Calculated properties

r2SCAN on HSE06 geometries gives La on Hf's site next to La on Hf's site in monoclinic HfO2 in P21/c (charge -1, spin 1/2, about C1 symmetry, nucleus: O with 2 Hf at 2.15 to 2.16 Å and 1 La at 2.54 Å, with the most spin) (remark: this charge is never the stable one; in a test radical the isotropic part was over 25% off the all-electron value) an isotropic ¹⁷O hyperfine coupling a of -89.7 MHz and an axial ¹⁷O hyperfine coupling b (A∥ = a + 2b) of -111 MHz. transition-state theory with Eckart tunneling on ωB97M-V//ωB97X-D3(BJ) gives the protonolysis reaction SiH<sub>3</sub>N(CH<sub>3</sub>)<sub>2</sub>(g) + (CH<sub>3</sub>)<sub>3</sub>CNH<sub>2</sub>(g) → SiH<sub>3</sub>NHC(CH<sub>3</sub>)<sub>3</sub>(g) + HN(CH<sub>3</sub>)<sub>2</sub>(g) (remark: this method missed its lab check on rates) a log10 of the reaction probability per collision (100 °C, high-pressure limit) of -20.9, a log10 of the reaction probability per collision (200 °C, high-pressure limit) of -18.0, a log10 of the reaction probability per collision (300 °C, high-pressure limit) of -16.0 and a log10 of the reaction probability per collision (400 °C, high-pressure limit) of -14.6. HISS + one-dimensional multiphonon theory with HSE06 coupling gives Ta incorporated on the Hf sublattice in ordered Hf<sub>0.5</sub>Zr<sub>0.5</sub>O<sub>2</sub> in Pc, #7 (M<sub>tot</sub> = 1 μ_B at q = 0, M<sub>tot</sub> = 2 μ_B at q = -1) (remark: such values missed their lab check badly, and real capture can be far faster) a direct multiphonon capture cross-section at 300 K (electron capture at charge 0) of 4.5e-15 cm². r2SCAN predicts that an O atom (bonded to 2 In and 2 Zn; to 3 In and 1 Zn without the defect; 2.08 Å from the defect) at an O vacancy (charge +2; the missing O was bonded to 2 In and 1 Zn; nearest metals Zn at 1.5 Å, In at 2.1 Å, Zn at 2.7 Å, In at 2.9 Å and Zn at 3.1 Å) in amorphous InZnO_x (In/Zn = 2/1) (remark: such values missed their lab check; a learned potential made the glass) has a quadrupole coupling C_Q of ¹⁷O of 3.67 MHz and a field-gradient asymmetry η of 0.28. optB86b-vdW on r2SCAN geometries predicts that vacancy-mediated migration of Pd in tetragonal dititanium nitride in P4<sub>2</sub>/mnm, #136 (substitutional on the Ti site, paired with V_Ti) (remark: not checked against measurements; activation energies built on it missed their lab check) has a migration barrier (in all three dimensions) of 2.20 eV and a top of the highest hop in which the guest moves (above the lowest guest-vacancy pair) of 1.09 eV. r2SCAN gives a Ga atom (bonded to 4 O; 3.32 Å from the defect) at interstitial H (charge -1; as H on metal; nearest metals Ga at 1.5 Å, Ga at 2.5 Å, Ga at 3.0 Å, Ga at 3.1 Å and Ga at 3.3 Å) in amorphous In-Ga oxide (In:Ga = 1:2) (remark: such values missed their lab check; a learned potential made the glass; usually not the lowest form at this charge) a quadrupole coupling C_Q of ⁷¹Ga of 20.8 MHz and a field-gradient asymmetry η of 0.65. G0W0 from r2SCAN + r2SCAN relaxation energies predicts that Ag incorporated on the Al sublattice in YAG (YAG) in Ia-3d, #230 (site 16a, first coordination shell 6 × O, average site–O distance 1.92 Å) (remark: less sure for a partly filled d or f shell; the host's gap may be too narrow; not converged with the cell's size; not checked against measurements) has a transition level above valence band (-1/-2) of 4.11 eV. r2SCAN ΔSCF on r2SCAN+rVV10 geometries predicts that a C atom (in C2H3O2; bonded to 3 H and C) of reacted acetic acid (split into C2H3O2 (on Si) and H (on N)) on bare β-Si3N4(10-10) (coverage 0.76 per nm²) (remark: not checked against measurements; other products may be lower; less sure, as electrons probably drifted into a level that the hole pulls down) has a core-level C 1s binding-energy shift (relative to C bonded to 3 H and C in gaseous AcOH) of 1.02 eV and a final-state (screening) part of the C 1s shift (relative to C bonded to 3 H and C in gaseous AcOH) of -1.09 eV. harmonic transition-state theory on r2SCAN+rVV10//rev-vdW-DF2 predicts that dissociation of adsorbed Rh(cyclo[CH<sub>2</sub>CHCHCHCHCH]) into Rh* and cyclo[CH<sub>2</sub>CHCHCHCHCH]* on Rh(100) (remark: the same calculation in rev-vdW-DF2 missed its lab check on barriers) has a log10 of the backward rate constant in s⁻¹ (300 °C, per site at unit coverages) of 8.6. G0W0@ωB97X-D3(BJ)//ωB97X-D3(BJ) predicts that gaseous Al(OH)(Me-amd)2 (name: bis(N,N'-dimethylacetamidinato)(hydroxo)aluminium) has a binding energy of occupied level 1 (counted from the highest, with levels of like energy grouped) of 7.8 eV. BEEF-vdW on rev-vdW-DF2 geometries predicts that an ordered monolayer of the alcohol C12H26O (R-OH → RO* + H*, R = dodecyl, H* on a surface anion) on wurtzite ZnO, clean (10-10) surface (2.98 molecules per square nanometre, with 1 in the computational cell) (remark: not checked against measurements) has a reaction energy per molecule (from the uncoated surface and the gas, negative if favourable) of -1.80 eV. PBEsol on r2SCAN geometries predicts that Ti incorporated on the vanadium sublattice in trigonal divanadium nitride in P-31m, #162 (rich limits from the elemental reference phases or the onset of spontaneous vacancy formation, neglecting secondary compound phases) (remark: not checked against measurements) has a solution energy (V-rich, Ti from bulk Ti) of -0.54 eV and a solution energy (N-rich, Ti from bulk Ti) of -2.23 eV. r2SCAN+rVV10 predicts that one indium atom adsorbed on a 1T-phase ZrS<sub>2</sub> monolayer (remark: this method missed its lab check on barriers; may depend on the cell and k-mesh) has a hopping diffusion barrier in the easiest direction of 0.118 eV. optB86b-vdW on r2SCAN geometries predicts that vacancy-mediated migration of Ca in cubic aluminum in Fm-3m, #225 (substitutional on the Al site, paired with V_Al) (remark: the same calculation in r2SCAN missed its lab check on differences between solutes) has an activation energy of diffusion with equilibrium vacancies of 0.86 eV and an activation energy of diffusion at a fixed vacancy concentration of 0.33 eV. r2SCAN gives Zn migration by the interstitial mechanism in Zr in P63/mmc a magnetic moment of Zn (in the lowest state) of 0 μB, a relaxation volume (in the lowest state) of 18.6 Å³ and a shortest Zn-Zr distance (in the lowest state) of 2.52 Å. HSE06 gives substitutional O on the N site near the interface of Al<sub>2</sub>O<sub>3</sub> on GaN(0001) (1.1 Å into the GaN from interface 2 (N-face (000-1) GaN against Al<sub>2</sub>O<sub>3</sub>), site bonded to 1 Al + 3 Ga) (remark: one site in one model) a net spin moment (charge state +1) of 0.00 μB, a length of the O atom's shortest bond, to Ga (charge state +1) of 1.939 Å and an intrinsic atomic orbital (IAO) charge of the O atom (charge state +1) of -0.73 e.